gallium mononitride (GaN) [P63mc, no. 186], ordered alloy with Fe substituting for 1 of 8 Ga atoms, wurtzite-type, uncharged Ga7FeN8 cell in space group P3m1, [0001] tensile loading with all other stresses relaxed to zero by DFT (r2SCAN) -> Ga-N bond length (most elongated bond of this type) under a tensile strain of 12.5% 2.190 Å, Ga-N bond length (most elongated bond of this type) under a tensile strain of 13.9% 2.258 Å, Ga-N bond length (most elongated bond of this type) under a tensile strain of 15% 2.304 Å, Ga-N bond length (most elongated bond of this type) under a tensile strain of 15.6% 2.336 Å, Ga-N bond length (most elongated bond of this type) under a tensile strain of 16.2% 2.382 Å, Ga-N bond length (most elongated bond of this type) under a tensile strain of 17.5% 2.489 Å